[r2SCAN meta-GGA] Ti-doped antipolar orthorhombic Pbca Hf0.5Zr0.5O2 with 6.25% of the cation sites occupied by Ti, εxx = εyy = -2% referred to the polar phase's (111) plane, this phase's own lowest-energy orientation, one SQS realization, Hf15Zr15Ti2O64 (remark: not checked against measurements): calculated band-gap energy (counting any defect levels) = 3.47 eV